First-principles data

amorphous InGaZnO4 (cooled at 270 K/ps), O atom (bonded to 1 In, 2 Ga and 1 Zn at 1.85 to 2.17 Å), defect-free, quenched sample 3
functional: LAK on r²SCAN geometries
remark: such values missed their lab check; a learned potential made the glass
¹⁷O QCC (C_Q): 1.91 MHz